Calculated properties

rev-vdW-DF2 with HSE06 band edges gives chromium at an interstitial site (Cr<sub>i</sub>) in Ga<sub>3</sub>AlP<sub>4</sub> (P-43m, No. 215) (an ordered alloy, with the pure elements as reservoirs) (remark: a lower state may be missing; not checked against measurements) a formation energy with the Fermi level at midgap of 2.38 eV and a favoured charge state with the Fermi energy at the middle of the band gap of 1 e.

HSE06 hybrid DFT predicts that Si_Al defect near the interface between amorphous Al<sub>2</sub>O<sub>3</sub> and the amorphous SiO<sub>2</sub> beneath it (1.0 Å into the amorphous Al2O3 from interface 2, at a site bonded to 4 O) (remark: one site in one model; a metastable level; the glass itself may hold the carrier; this method missed its lab check) has an E(0/-1) − E<sub>V</sub>, with E<sub>V</sub> of amorphous Al<sub>2</sub>O<sub>3</sub> of 5.11 eV, a (0/-1) charge transition level below the CBM of amorphous Al<sub>2</sub>O<sub>3</sub> of 0.32 eV, an E(0/-1) − E<sub>V</sub>, with E<sub>V</sub> of amorphous SiO<sub>2</sub> of 5.60 eV and a (0/-1) charge transition level below the CBM of amorphous SiO<sub>2</sub> of 1.87 eV.

HSE06 hybrid DFT predicts that platinum substituting for titanium (Pt<sub>Ti</sub>) in rutile titanium dioxide (net spin 0 μB at charge 0 and 1 μB at charge -1) (remark: depends on the cell's size; the host also self-traps holes; such values missed their lab check) has a free-to-bound emission linewidth at 0 K (hole capture in charge state -1) of 0.49 eV.

HSE06 on r2SCAN geometries predicts that an O atom (bonded to 3 In and 1 Ga; 3.48 Å from the defect) at an O vacancy holding one H (charge -1; as H on metal; the missing O was bonded to 1 In, 2 Ga and 1 Zn; nearest metals Zn at 2.1 Å, In at 2.2 Å, Ga at 2.2 Å, Ga at 2.8 Å and Zn at 3.1 Å) in amorphous indium gallium zinc oxide with an atomic ratio of In:Ga:Zn = 1:4:1 (remark: such values missed their lab check; a learned potential made the glass; it may ionize in a larger cell; metals trap two of the electrons, and in HSE06 such forms are almost never as stable as charge +1) has a C_Q (e²qQ/h) of ¹⁷O of 3.15 MHz.

rev-vdW-DF2 gives the step Si<sub>2</sub>H<sub>6</sub>* + Cl* → SiH<sub>3</sub>SiH<sub>2</sub>* + HCl* on Si-terminated TaSi<sub>2</sub>(10-12) at a pre-existing Cl coverage of 9.2 per nm² (1.53 nm² cell) (remark: this method missed its lab check on clean surfaces' barriers; the surface itself rearranges; the layer rearranges into a higher form than its reference, and a lower one may exist; the layer has a lower arrangement that the search missed; the barrier may be too high, as the path starts above the reactants' lowest state; may include a further rebuilding of the surface; the layer is metastable) an activation barrier for the back reaction starting from separately adsorbed products of 2.01 eV.

harmonic transition-state theory on rev-vdW-DF2 predicts that the reaction Al(CH3CH(CH2)CH3)(dmap)* → Al(CH3CH(CH2)CH3)* + dmap* on Al-terminated Ni2Al3(10-11) (dmap: 1-dimethylamino-2-propoxide) (remark: this method missed its lab check on barriers; DFT didn't follow the whole path) has a log10 k<sub>fwd</sub> (s⁻¹) at 200 °C of 3.8, a log10 k<sub>fwd</sub> (s⁻¹) at 300 °C of 5.4, a log10 k<sub>fwd</sub> (s⁻¹) at 400 °C of 6.5 and a log10 of the backward rate constant in site⁻¹ s⁻¹ at 300 °C and unit coverages of 3.8.

a mean-field microkinetic model on rev-vdW-DF2 (worse than guessing on published processes) gives thermal ALD of CuAl2 on Al/Cu-terminated θ-CuAl2(101) from Cu(hfac)(cod), then AlI3, then H2 (doses: 10 Pa for 2 s then 100 Pa for 10 s then 100 Pa for 10 s, with 5 s purges, cod: 1,5-cyclooctadiene, hfac: hexafluoroacetylacetonate) (remark: this model missed its lab check; the precursor already loosens a ligand as it lands; the model has no sink for the precursor's carbon, so any that stays limits growth; saturation is unsure, as dense layers rebuild the surface; no growth of CuAl2, with solid C favoured; that may be false, as this functional puts deposition too far uphill) a net Al GPC at 300 °C of 0.00 atoms/nm² and a net Cu GPC at 300 °C of 0.0084 atoms/nm².

r2SCAN+rVV10 predicts that the reaction Cu* + HCl(g) + 2 NH3(g) → Cu vacancy holding 1 H + CuCl(NH3)2(g) at a top Cu atom (originally bonded to 1 O) on bare Cu2O(111) (1.24 nm² cell) (remark: not checked against measurements; its electronic state is in doubt) has an overall ΔE per removed atom of -0.71 eV.

HSE06 on r2SCAN geometries gives an O atom (bonded to 1 Ga and 3 Zn; 2.73 Å from the defect) at interstitial H (charge -1; as H on metal; nearest metals Zn at 1.6 Å, Zn at 1.7 Å, Zn at 2.3 Å, Zn at 2.5 Å and Ga at 2.9 Å) in amorphous Ga-Zn-O with Ga:Zn = 1:2 (remark: such values missed their lab check; a learned potential made the glass; usually not the lowest form at this charge) a C_Q (e²qQ/h) of ¹⁷O of -3.02 MHz.

optB88-vdW//rev-vdW-DF2 predicts that Al(CH3)2 adsorbed on Al/Ir-terminated IrAl(110) precovered with 3.9 Al per nm² (1.02 nm² cell) (remark: the same calculation in rev-vdW-DF2 missed its lab check on clean surfaces) has an E<sub>f</sub> [reference phases: Al(s), CH<sub>4</sub>(g), H<sub>2</sub>(g)] of -0.39 eV and an E<sub>ads</sub> − E<sub>ads</sub>(clean surface), positive if weaker of 0.14 eV.

r2SCAN+rVV10 predicts that Mg-doped monoclinic ZrO<sub>2</sub> (P21/c) with 3.12% of cation sites doped, charge-compensating O vacancies on 1.56% of O sites and uncompensated O vacancies on a further 1.56% (stress-free, one quasi-random Zr31MgO62 cell) has an effective CN of Mg of 5.7, an average bond length of Mg of 2.113 Å, an effective CN of Zr of 6.5, an average bond length of Zr of 2.136 Å, an effective CN of O of 3.4 and an average bond length of O of 2.137 Å.

DFT (PBEsol) gives adsorbed atomic C on the (111) surface of Al (Fm-3m) (unreconstructed, with the B step (close-packed, with a triangular microfacet), on the vicinal (332) surface with terraces 13.1 Å wide, one C per 8.5 Å of step, with C in the terrace's middle, in an fcc hollow, bonded to 3 Al of the terrace) (remark: not checked against measurements; on a coarse k-mesh; may be a saddle) a relative energy (lowest-energy mid-terrace site set to zero) of 0.57 eV.